Computed values

pyrite-type GeO2 (001), 7.1 Å thick layer | r²SCAN | ionization energy 8.36 eV
CsCaBr3 in P63/mmc, (10-10) surface, 6.7 Å film | GGA-PBEsol | CBM depth below vacuum 1.76 eV
Mg2VBr6 in P-31m, substitutional Se on the Br site, 16.7% Se-doped | r²SCAN | total spin magnetic moment of the cell 2 Bohr magnetons | largest single-site spin moment (m_max) 2.281 Bohr magnetons
Li3Bi in P63/mmc | PET-MAD-S 1.6 (machine-learned potential) | formation energy -0.63 eV atom⁻¹ [experimental value: Li3Bi (Fm-3m): formation enthalpy -232.3 kJ/mol]